| crystal | system | method | Ti-S bond length (avg.) [angstrom] | Ti-C bond length (avg.) [angstrom] | minimum intermolecular S–H distance [angstrom] | minimum intermolecular C–H distance [angstrom] | nearest H–H distance between neighbouring molecules [angstrom] |
|---|---|---|---|---|---|---|---|
| solid Ti(C3H9SSi)2(C5H5)2 (C3H9SSi has SMILES C[Si](C)(C)[S-]) | molecular solid, P21/c, 8 f.u. per primitive cell | rev-vdW-DF2 | 2.425 | 2.401 | 2.63 | 2.55 | 2.15 |